Simulation summary

Within PBEsol ΔSCF on r2SCAN geometries, Sn on Hf's site next to Zr on Hf's site in monoclinic HfO2 (P21/c) (charge -2, atom: O with 1 Zr at 1.98 Å, 1 Hf at 2.08 Å and 1 Sn at 2.17 Å, 2.0 Å from the defect) (remark: such values missed their lab check) is found to have an O 1s XPS chemical shift vs. the equivalent site in the defect-free crystal of -0.80 eV and an O 1s BE shift referenced to the mean over O sites in the pristine host of -1.03 eV.

A Ga atom (bonded to 5 O; 3.33 Å from the defect) at interstitial H (charge -1; as H on metal; nearest metals In at 1.7 Å, In at 3.0 Å, Ga at 3.1 Å, Ga at 3.3 Å and Ga at 3.6 Å) in a-InGaZnO (In:Ga:Zn = 2:3:1) was studied in DFT (r2SCAN) (remark: such values missed their lab check; a learned potential made the glass; usually not the lowest form at this charge), where its ⁷¹Ga quadrupole coupling constant (C_Q) equals -10.2 MHz and its quadrupolar asymmetry parameter ηQ equals 0.18.

Within DFT (r2SCAN), ZnSe (F-43m) at a substitutional Cl doping level of 6.9×10²⁰ cm⁻³ (Se-site dopant fraction x = 3.12%) (host at its undoped r2SCAN lattice constants, with an ordered array of neutral impurities) (remark: not checked against measurements) is found to have a SOC-induced change in EF − E_CBM (undoped host, rigid-band approximation, same electron concentration) of 0.002 eV.

B on Si's site next to C on Si's site in 3C-SiC (F-43m) (3C polytype, charge +1, Cs symmetry, local vibrational mode: the 5th highest of 6, mostly of atoms other than the defect's C and B, in a phonon gap) was studied in DFT (r2SCAN) (remark: its lab check passed, but had no case like this; the structure may be metastable in r2SCAN), where its harmonic vibrational frequency shift on substituting ¹⁰B for the defect's ¹¹B equals 2.5 cm^-1 and its ¹²C→¹³C isotope shift of the harmonic frequency for one C atom 1.64 Å from the defect's B equals -11.0 cm^-1.

Within rev-vdW-DF2, the transition state for O diffusion into Si-terminated NbSi2(10-12) (O coverage 1.0 atoms/nm², between the most stable subsurface sites at depths of up to 2.15 Å and 2.15–4.3 Å) is found to have a maximum displacement of the host atoms of 1.33 Å and an elastic energy of the host crystal of 2.04 eV.

Within LAK on r2SCAN geometries, a Ga atom (bonded to 5 O; 2.41 Å from the defect) at interstitial H (charge -1; as a hydroxyl; nearest metals Ga at 2.4 Å, Ga at 2.6 Å, Zn at 2.7 Å, Ga at 2.8 Å and In at 3.0 Å) in a-InGaZnO (In:Ga:Zn = 1:4:1) (remark: such values missed their lab check; a learned potential made the glass; it may ionize in a larger cell; metals trap two of the electrons, and in HSE06 such forms are almost never as stable as charge +1) is found to have a ⁷¹Ga quadrupole coupling constant (C_Q) of -13.3 MHz.

Within transition-state theory on r2SCAN+rVV10, the reaction Si-Si + H2S → Si-SH + H-Si of one molecule with one Si-Si bond in Si40C44H60 model of a-SiC:H at 42 at% H (one scissile bond of 2.4 Å chosen for a low-energy transition state, 3 C and 1 Si around the attacked Si, 3 C and 1 Si around the leaving Si at 96°, 101° and 118° to the scissile bond) (remark: not checked against measurements; the glass is a bond-switching model; other bonds change too; no tunnelling or back reaction) is found to have a log10(A/s⁻¹) at 25 °C (ZPE term included in A) of 13.4, a decadic logarithm of the rate coefficient in s⁻¹ for a molecule in the site neighbouring the bond at 400 °C of 4.0, a common logarithm of the rate per bond in s⁻¹ at sorption equilibrium with 1 bar of gas at 400 °C of -1.6, a log10(A/s⁻¹) at 400 °C (ZPE term included in A) of 12.8, a decadic logarithm of the rate coefficient in s⁻¹ for a molecule in the site neighbouring the bond at 900 °C of 7.6 and a common logarithm of the rate per bond in s⁻¹ at sorption equilibrium with 1 bar of gas at 900 °C of 1.5.

Within TASK on r2SCAN+rVV10 geometries, Zr-doped 2H-MoS2 (P63/mmc, 12.5% of Mo sites substituted, 2.3×10²¹ cm⁻³) (bulk layered structure, periodically repeated neutral impurities, r2SCAN+rVV10 lattice of the pure host, spin-orbit coupling not included) (remark: not checked against measurements) is found to have a scattering potential of the dopant for valence band holes (product of cell volume and r.m.s. matrix element, wave vector change 1.14 Å⁻¹, 0.90 eV from the band edge) of 91 eV Å³.

Within DFT (r2SCAN), TaSi2 (P6222, No. 180) (C40 phase, pure shear stress on the (0001) plane in the [-12-10] direction) is found to have a Cauchy shear stress at 20% shear strain of 22.6 GPa, a Cauchy shear stress at 20.5% shear strain of 22.6 GPa, a Cauchy shear stress at 21% shear strain of 22.5 GPa, a Cauchy shear stress at 21.4% shear strain of 22.4 GPa, a Cauchy shear stress at 21.9% shear strain of 21.3 GPa and a Cauchy shear stress at 22.8% shear strain of 9.34 GPa.

rock-salt-structured CaO with Ca-site Be substitution (1 in 16 f.u.) (space group R3m, zero stress, pseudocubic axes with a ≤ b ≤ c) was studied in PBEsol on r2SCAN+rVV10 geometries (remark: this method missed its lab check), where its high-frequency dielectric constant along a equals 3.78, its high-frequency relative permittivity ε∞ in the b direction equals 3.78 and its cc component of the high-frequency dielectric tensor ε∞ equals 3.78.

P substituting for Mo at the tetragonal MoSi2(110)/N-terminated WC-type TaN(0001) coincidence interface (Γ = 1/0.71 atoms/nm², 4:9 interface supercell, twisted by 0.1°, TaN lattice strained 2.8% and 2.5%) was studied in RPBE (remark: not checked against measurements; an idealized interface, with no sites tried inside the TaN; the solute relaxes over 1 Å off that site), where its solute binding energy at the most stable site relative to a substitutional site in bulk MoSi2, negative if bound equals -4.82 eV.

one Nb atom on a perfect, vacancy-free 1T-ZrS2 ML sheet (freestanding) (at the highest point of the minimum-energy path through the sheet) was studied in r2SCAN+rVV10, where its out-of-plane distance from the centre plane of the sheet equals 0.02 Å and its local magnetic moment on the Nb atom from Hirshfeld partitioning equals 0.01 Bohr magnetons.

V_O near the HfO2/Si(001) interface (2.7 Å into the amorphous HfO2 from interface 1, the upper (001) face of Si against HfO2, total charge 0, reaction: the O vacancy + H2 → 2 H on its cations) was studied in DFT (r2SCAN) (remark: one path at one site in one model; the start was held apart, and is no minimum; the H2 is bound to the site; not checked against measurements), where its ΔEIS vs. neutral site + H2(g) equals 0.57 eV.

Within HISS, N on O's site with added H near the interface of amorphous HfO2 on amorphous In2O3 (0.6 Å into the amorphous In2O3 from interface 1) (remark: one site in one model; includes a wider rearrangement of the stack; a lower state of another sort isn't counted; the passivant doesn't stay bonded at the defect; an unsure charge correction; its depth differs with its charge; not checked against measurements) is found to have a reaction energy for defect passivation using H2 molecules as source or sink of atoms, Fermi level at the middle of the amorphous In2O3 band gap (exothermic negative) of -2.29 eV.

N on Si's site with added H near the interface of SiO2 on Si(001) (model 3) (7.3 Å into the Si from interface 1) was studied in DFT (r2SCAN) (remark: one site in one model; the passivant doesn't stay bonded at the defect; not checked against measurements), where its passivation reaction energy referenced to molecular H2 (EF at Si mid-gap, negative = exothermic) equals -0.61 eV.

the third transition state in the aqueous cleavage of the Si-Si bond of SiF3-SiH2OH (a cluster model of silicon) by water (3 further explicit waters, in pure water, associative path; at this point: 2 H transfers) was studied in B3LYP-D4/C-PCM, where its r(Si–Si_leaving) equals 4.061 Å and its imag. freq. (abs. value) equals 284 cm^-1.

Within rev-vdW-DF2, the reaction Ir(cod)(Cp)* → Ir(cyclo[CCHCHCHCH])(cod)* + H* on Ir(211) precovered with 7.7 CO per nm² (1.82 nm² cell, cod: 1,5-cyclooctadiene) (remark: this method missed its lab check on clean surfaces' barriers; the saddle has no imaginary mode on a rigid slab; the barrier may be too low, as DFT didn't follow the whole path) is found to have an activation energy from the adsorbed reactant of 0.89 eV.

Within DFT (r2SCAN), SrF2 (Fm-3m) (fluorite-type structure, in tension along [100], other stresses relaxed) is found to have an elastic strain energy per atom under a tensile strain of 15% of 108.7 meV per atom.

Within r2SCAN+rVV10, the band of the antisymmetric Si-C stretch of CH3 bonded to Si (mixed with the rock of CH3 bonded to Si; 2 modes per cell) at the reacting site after the step Ge-H* + SiMe3(NMe2) → Ge-SiMe3* + HNMe2 on H-terminated Ge(111) (one H per surface Ge atom) (1.2 nm² per periodic cell) (remark: the product may have lower forms) is found to have an intensity-weighted band centre (harmonic) of 695 cm^-1 and a vibrational wavenumber in the harmonic approximation with hydrogen exchanged for deuterium of 544 cm^-1.

An ordered monolayer of the carboxylic acid C13H10O2 (R-COOH → RCOO* + ½ H2, R = biphenyl-4-yl) on bare Al(111) (3.63 molecules per nm², 1 per cell) was studied in r2SCAN+rVV10 on rev-vdW-DF2 geometries (remark: not checked against measurements; a thicker slab binds a little more weakly), where its per-molecule reaction energy ΔEr (from the uncoated surface and gaseous reactant, ΔEr < 0 favorable) equals -2.45 eV.

Interstitial Mn in α-Al2O3 (R-3c) (in the lowest form on its migration path) was studied in DFT (PBEsol) (remark: a rival form or path lies close; the supercell may bias an open shell's anisotropy; not checked against measurements), where its lowest eigenvalue of the elastic dipole tensor in charge state +1, with the Fermi level at the VBM (positive for lattice expansion) equals 9.7 eV, its middle principal elastic dipole moment at charge +1, Fermi level at VBM (sign convention: positive expands the crystal) equals 9.7 eV and its highest elastic dipole principal value for the defect with charge +1, Fermi level at the top of the valence band (expansion positive) equals 21.5 eV.

The (5 5 -1) surface of Rh (Fm-3m) (unreconstructed, vicinal to (110)) was studied in DFT (PBEsol) (remark: not checked against measurements), where its WF equals 4.8 eV.

Within rev-vdW-DF2, the band of the antisymmetric N-C stretch of CH3 bonded to N (2 modes per cell) at the reacting site after the step Hf-O-H* + Hf(NMe2)4 → Hf-O-Hf(NMe2)3* + HNMe2 (earlier: HfCl4 binds at O-H and loses Cl as HCl, then H2O replaces the grafted group's Cl with OH, releasing HCl (three times)) on hydroxylated α-cristobalite SiO2(101) (single silanols, 4.9 OH/nm²) (1.6 nm² per periodic cell) (remark: such values missed their lab check in r2SCAN+rVV10; the product may have lower forms) is found to have an intensity-weighted band centre (harmonic) of 1148 cm^-1.

An ordered monolayer of the carboxylic acid C9H18O2 (R-COOH → RCOO* + ½ H2, R = octyl) on bare (110) surface of RuAl was studied in BEEF-vdW on rev-vdW-DF2 geometries (remark: not checked against measurements; r2SCAN+rVV10's magnetism here may be an artefact; a small difference, which magnifies errors), where its reaction energy ΔEr per molecule inserted into the monolayer (from 3.19 to 3.99 molecules/nm², negative if downhill) equals -1.9 eV and its reaction energy ΔEr per molecule inserted into the monolayer (from 3.99 to 5.32 molecules/nm², negative if downhill) equals -0.7 eV.